{"compound": "RuB", "space_group": "P63/mmc", "system": "(10-10) surface, 4.9 Å film", "method": "r2SCAN+SOC", "work function [eV]": 5.2}
{"compound": "monoclinic MgZn3O4", "space_group": "Cc", "system": "copper at the zinc position (site 3 of 3), 1/12 substitution", "method": "HSE", "calculated HOMO-LUMO energy gap ΔEHL [eV]": 2.912, "net spin magnetisation per cell [μB]": 1, "highest spin moment of any atom [μB]": 0.780}